Simulation summary

According to transition-state theory on r²SCAN+rVV10, the reaction Si(nPr)Cl3 → SiC3H7* + Cl* + Cl* + Cl* (Si(nPr)Cl3 = trichloro(propyl)silane) on W(110) (clean surface) (at a gas pressure of 10 Pa, in a 1.13 nm² simulation cell) (remark: this method missed its lab check on sticking probabilities; a higher saddle may lie on the way; an approximate top, which may be no true saddle; with estimated vibrations) has a common logarithm of the net per-site reaction rate in s⁻¹ at 150 °C, competition from other reactions ignored of 4.3, a common logarithm of the net per-site reaction rate in s⁻¹ at 250 °C, competition from other reactions ignored of 4.2, a common logarithm of the net per-site reaction rate in s⁻¹ at 350 °C, competition from other reactions ignored of 4.1 and a common logarithm of the net per-site reaction rate in s⁻¹ at 450 °C, competition from other reactions ignored of 3.8.
According to rev-vdW-DF2, the band of the N-H stretch of weakly hydrogen-bonded NH bonded to two Si (one mode per cell) at the reacting site after the step N-H* + MoF6 → N-MoF5* + HF on (0001) face of beta-Si3N4 carrying 6.0 NH2 sites and 6.0 NH sites per nm² (slab model with a cell area of 1.5 nm²) (remark: the product may have lower forms) has a mean internuclear distance r of the bonds taking part in the stretch of 1.027 Å.
At the DD-RSH-CAM level, P_O in ferroelectric LiO3Ta (No. 161) shows a nearest-neighbour P–O distance, charge state +7 of 1.52 Å, an off-centre displacement of the P atom at charge +7 of 2.09 Å, a nearest-neighbour P–O distance, charge state +3 of 1.60 Å, an off-centre displacement of the P atom at charge +3 of 1.39 Å, a nearest-neighbour P–Li distance, charge state -1 of 2.23 Å and an off-centre displacement of the P atom at charge -1 of 0.49 Å.
According to HSE06 ΔSCF on r²SCAN+rVV10 geometries, a C atom (in C4H12N, which has no bond to the surface; bonded to N and 3 C) of reacted tBuNH2 (turned into C4H12N (with H from the slab, with no bond to the surface)) on amorphous SiO2 with 4.1 OH per nm² (coverage 0.69 per nm²) (remark: its lab check passed, but had no case like this; one small patch, and a learned potential made the glass; the surface is metastable, as it has a lower form; other products may be lower) has a C 1s binding energy (referenced to the vacuum level of the adsorbate-free surface, calibrated to one measured line) of 292.58 eV.
According to a collision-limit estimate on r²SCAN-D4//PBE0-D3(BJ), the gas-phase reaction [MgPh2]2 → 2 MgPh2 (remark: not checked against measurements) has a log10 of an upper bound on the high-pressure rate constant in s⁻¹ at 200 °C of 2.4, a log10 of an upper bound on the high-pressure rate constant in s⁻¹ at 300 °C of 5.5 and a log10 of an upper bound on the high-pressure rate constant in s⁻¹ at 400 °C of 7.6.
At the r²SCAN on r²SCAN+rVV10 geometries level, a Co atom (bonded to 6 O) of gaseous tris(acetylacetonato)cobalt (Co(acac)3) (isolated gas-phase molecule) shows a ground-state Bader charge of Co of 1.45 e and a final-state partial charge on Co from Bader analysis, including the charge of the core hole of 1.23 e.
According to harmonic transition-state theory on rev-vdW-DF2, the reaction N2H4* + Cl* → NH2NH* + HCl* on Ru(0001) precovered with 6.9 Cl per nm² (1.02 nm² cell) (remark: this method missed its lab check on clean surfaces' barriers; an adsorbed state may be short-lived; the barrier may be too high, as the path starts above the reactants' lowest state) has a log10 of the reverse rate constant in s⁻¹ at 300 °C, per site at unit coverages of 10.0.
At the LC-ωPBE-D3(BJ)/SMD//B3LYP-D4 with no outer waters level, the aqueous conversion of [In(C2H6O7P2)(OH)(H2O)3] (octahedral, singlet, ligand bound by 2 phosphoryl O, protonated at alcohol O and phosphoryl O ×2) to [In(C2H5O7P2)(H2O)4] (pentagonal bipyramidal, singlet, ligand bound by 3 phosphoryl O, protonated at alcohol O and phosphoryl O) (balanced by liquid water; ligand, in any protonation state: 1-hydroxyethane-1,1-diphosphonate) (remark: not checked against measurements) shows a standard ΔG at 25 °C of 22.8 kJ/mol.
At the transition-state theory on rev-vdW-DF2//r²SCAN+rVV10 level, the reaction Ru(tmm)(CO)3 → Ru(tmm)(CO)2* + CO* (Ru(tmm)(CO)3 = tricarbonyl(trimethylenemethane)ruthenium) at a full inhibitor layer of benzenethiol (bound by PhSH → C6H5S* + ½ H2; 2.8 per nm²), less one molecule per cell, on TiN (100), bare (at a gas pressure of 10 Pa, in a 1.78 nm² simulation cell) (remark: not checked against measurements; a spectator ligand has slipped on or left its metal; an unconfirmed saddle; its electronic state is in doubt; the product can fall back, so it assumes a further step that takes 1 s; with estimated vibrations) shows a common logarithm of the net per-site reaction rate in s⁻¹ at 150 °C, competition from other reactions ignored of -9.3, a common logarithm of the net per-site reaction rate in s⁻¹ at 250 °C, competition from other reactions ignored of -8.1 and a common logarithm of the net per-site reaction rate in s⁻¹ at 350 °C, competition from other reactions ignored of -8.4.
At the r²SCAN level, GaN (No. 186) (wurtzite phase, under pure shear stress on the (10-10) plane in the [-12-10] direction) shows a Ga-N bond length (most elongated bond of this type) under a shear strain of 17.5% of 1.989 Å, a Ga-N bond length (most elongated bond of this type) under a shear strain of 21% of 1.998 Å, a Ga-N bond length (most elongated bond of this type) under a shear strain of 24.5% of 2.008 Å, a Ga-N bond length (most elongated bond of this type) under a shear strain of 28% of 2.019 Å and a Ga-N bond length (most elongated bond of this type) under a shear strain of 31.5% of 2.027 Å.
According to HISS, a single O2 molecule in an interstitial position in amorphous In2O3 (at the edge of a void, where it stays an S = 1 O2 molecule at net charge 0, neither O attached to a metal atom) (remark: a learned potential made the glass; not checked against measurements, and a related check on crystals missed; one site in one model) has an E_CBM - E(0/2-) of 0.53 eV, an E_CBM - E(0/-) of 0.89 eV and an E_CBM - E(-/2-) of 0.18 eV.
At the RPBE on rescaled r²SCAN geometries level, a substrate-free layer, 0.39 nm thick, parallel to the (100) plane of Ir (No. 225) (thickness of 2 atomic planes) (remark: the relaxation wasn't fully converged; functionals differ widely on its moments) shows a largest local magnetic moment on any atom of 0.29 μ_B and a net magnetic moment per 2-atom cell (sum of atomic moments) of 0.58 μ_B.
At the RPBE on rescaled r²SCAN geometries level, a substrate-free layer, 1.81 nm thick, parallel to the (110) plane of MoSi2 (No. 139) (8 layers of atoms, upper face decorated with ordered oxygen adatoms (5.6 nm⁻²), J ∥ [1-1-1], T = 300 K) (remark: not checked against measurements) shows a ballistic Landauer conductance per width of 5.45 G₀/nm, a ballistic conductance per unit cross-sectional area of 0.231 ×10¹⁵ S/m², a Sharvin conductance per unit area relative to the bulk value of 1.59, an electrical conductivity normalized to the bulk value for the same constant relaxation time of 0.887 and a ballistic conductance relative to the clean film along the same crystal direction of 0.794.
At the r²SCAN level, polar orthorhombic (Pca21) Hf0.5Zr0.5O2 with La on 6.25% of the cation sites, Ce on 3.12% of the cation sites and compensating vacancies on 1.56% of the O sites (stress-free, one quasi-random Zr15Hf14La2CeO63 cell, single domain, axis 1 the long one and 3 along the polarization as counted from fluorite) (remark: not checked against measurements) shows a C44 of 82 GPa, a C55 of 70 GPa and a C66 of 105 GPa.
At the r²SCAN level, the screw-oriented perfect dislocation in GaP (No. 216) (Burgers vector 1/2⟨110⟩, line along ⟨110⟩, core structure: shuffle set, in the middle of a six-membered ring, dipole array with cores 19 Å apart) (remark: the same calculation in HSE06 missed its lab check) shows a highest occupied electronic state referenced to the bulk valence band edge (bulk Eg = 1.85 eV) of 0.19 eV and a lowest unoccupied state above the bulk valence band maximum, for a bulk band gap of 1.85 eV of 1.26 eV.
According to PBE0-D3(BJ), gaseous [Ba(NEt2)2]2 has a molecular dipole moment of 0.00 D, a HOMO eigenvalue of -4.57 eV, a calculated energy difference between the LUMO and the HOMO of 3.80 eV, a zero-point energy (ZPE) of 1432.4 kJ/mol, a S°_298 of 878 J/(mol K) and a harmonic frequency of the mode with the highest IR intensity of 2919 cm^-1.
According to B2GP-PLYP-D3(BJ)//ωB97X-D3(BJ), the gas-phase dissociative electron attachment e⁻ + PH2(SiMe3) → PH(SiMe3)⁻ + H (remark: not checked against measurements) has an Eth (thermochemical, 0 K) of 1.79 eV.
According to r²SCAN-D4//ωB97X-D3(BJ), the gas-phase ion-pair formation e⁻ + n-C3F7I → CF3CFCF2I⁺ (rearranged) + F⁻ + e⁻ (parent molecule: heptafluoro-1-iodopropane) (remark: not checked against measurements) has an Eth (thermochemical, 0 K) of 9.78 eV.
According to optB88-vdW//rev-vdW-DF2, CH2CO adsorbed on Rh(111) (remark: the same calculation in rev-vdW-DF2 missed its lab check) has a binding energy to the surface (negative if bound) of -1.71 eV and an energy of formation from CH4(g), H2O(g) and H2(g) of 2.07 eV.
At the transition-state theory on r²SCAN+rVV10 (no better than guessing on published processes) level, the initial uptake of methoxo(methyl)bis(methylcyclopentadienyl)hafnium with no inhibitor on bare Cu(111) against SiOCH (modelled by methylated amorphous SiO2 with 2.8 Si-CH3 and 1.4 OH per nm²) (p_precursor = 10 Pa) (remark: this method missed its lab check on sticking probabilities; first steps on ideal surfaces, not a film's selectivity; one patch of a glass that a learned potential made; the limits are for a further step that takes 1 s or no time; the slab may have a lower form; this approach missed its lab check on selectivity; uptake on Cu(111) may be too high) shows a lower limit of log10 of the uptake-rate ratio Cu(111)/SiOCH at 150 °C of -2.7, a lower limit of log10 of the uptake-rate ratio Cu(111)/SiOCH at 250 °C of -2.3, a lower limit of log10 of the uptake-rate ratio Cu(111)/SiOCH at 350 °C of -1.7, a maximum log10 ratio of uptake rates, Cu(111) over SiOCH, at 150 °C (upper bound) of 2.4, a maximum log10 ratio of uptake rates, Cu(111) over SiOCH, at 250 °C (upper bound) of 2.7 and a maximum log10 ratio of uptake rates, Cu(111) over SiOCH, at 350 °C (upper bound) of 2.5.
At the r²SCAN-D4//ωB97X-D3(BJ) level, the product complex of the gas-phase ligand exchange MoCp2Cl2 + AlH3 → MoHCp2Cl + AlH2Cl (spin multiplicity 1) (remark: not checked against measurements) shows an enthalpy relative to the separated reactants at 298 K of -238.4 kJ/mol.
According to PBE0-D3(BJ)/SMD//B3LYP-D4, Si–O scission (cluster: Si(CH3)(OH)2-OSi(OH)3, model for: low-k OSG, etchant: aq. HF2⁻) (3 additional explicit water molecules, 1 M etchant, associative pathway, not the lowest path found) (remark: this method missed its lab check) has a Gibbs free energy barrier at 25 °C (largest rise from the reactants or any preceding minimum) of 66.4 kJ/mol.
At the HSE06 level, interstitial Co in α-GeTe (R3m) (remark: a lower state may be missing; a further charge may be stable; this method missed its lab check) shows a highest thermodynamically stable charge state of 1 e and a lowest thermodynamically stable charge state of 0.00 e.
At the r²SCAN+rVV10 level, the etch step (*Si)3Si• + IF5(g) → (*Si)3SiF + IF4(g) (the dangling bond taking F from IF5) on Si(111) with one F on each top Si atom (in-plane supercell area: 1.15 nm2) shows a zero-point energy correction to the activation barrier, relative to the adsorbed state of -0.03 eV, a ΔZPE‡ (separated reactants → TS) of -0.02 eV, a ZPE correction to the adsorption energy before reaction of 0.01 eV and a ΔE_ZPE for the reaction, from isolated reactants to isolated products of -0.03 eV.